Computed values

rutile GeO2 in P42/mnm | r²SCAN | electron effective mass in the lightest direction 0.23 m_e | electron effective mass in the heaviest direction 0.30 m_e | electron DOS mass 0.27 m_e | CB to CB+1 separation ΔE at the CBM k-point 4.17 eV | minimum CB to CB+1 separation ΔE_min around the CBM 4.07 eV | lowest hole effective mass in any crystal direction 1.23 m_e